DFT results

GeN₈PbSi₄ (space group I-4) by BEEF-vdW => m_e* 0.39 m0
C8H18N2Te4 (space group C2/m) by revTPSS => m_e* 1.32 m0
AlBr₆GaPb (space group R3), +0.5% axial strain in the [11-20] direction by rev-vdW-DF2 => m_e* 0.46 m0
C₄H₆N₄O₃S₂ (space group P-1) by HSE06+D3(BJ) => m_e* 2.69 m0
Zn7Se5Te2 (space group R3m) by r2SCAN => m_e* 0.12 m0
C₁₆H₁₂N₈Se₂ (space group P-1), external pressure of 1.5 GPa by LDA (remark: doubtful) => m_e* 5.38 m0
Ge₂InO₇Sc (space group C2) by HSE06 => m_e* 0.38 m0
AlGeNaSe₄ (space group I-4) by HSEsol => m_e* 0.56 m0
CaO₉Pb₂Ti₃ (space group Cmmm), external pressure of 4.5 GPa by PBEsol (remark: doubtful) => m_e* 0.61 m0
Bi₄S₃Sc₄Se₈Te (space group Pm), constrained to the Bi₄As₄Se₈TeS₃ lattice by r²SCAN+D3(BJ) (remark: doubtful) => m_e* 1.14 m0
Cd₆S₅Se (space group R3m), external pressure of 2 GPa by BLYP+D3(BJ) => m_e* 0.12 m0
F₃GeI (space group Cmc2₁), external pressure of 3 GPa by HSE06+D3 => m_e* 0.52 m0
AgCsPdSe₂ (space group Imm2) by TASK => m_e* 0.40 m0
C17H22B10 (space group P-1), at 1 GPa by r²SCAN+D3(BJ) (remark: doubtful) => m_e* 4.02 m0
At₂ClLa (space group R3m) by TASK => m_e* 9.18 m0
AgLiO₄Sr₂ (space group P4/mmm) by vdW-DF2 => m_e* 1.01 m0
Ac₂HfN₂Te₂ (space group I4/mmm) by WC (remark: doubtful) => m_e* 0.29 m0
C6ClI2N3O6 (space group C2) by LDA (remark: doubtful) => m_e* 4.88 m0
GeHfO₄ (space group Amm2) by LDA => m_e* 0.68 m0
Br₂I₂OW (space group P1) by LDA => m_e* 0.41 m0
CCl₂F₃I (space group Cmce), under uniaxial strain of +2.4% in the [001] direction, other dimensions fixed by r²SCAN+D3(BJ) (remark: doubtful) => m_e* 3.13 m0
C₁₅H₁₀O₂ (space group P-1) by r²SCAN-L (remark: doubtful) => m_e* 3.65 m0
Cl₂HNa (space group Pnnm), +3% axial strain in the [010] direction by PBEsol => m_e* 0.42 m0
B₂PbS₄ (space group I422) by PBEsol (remark: doubtful) => m_e* 0.78 m0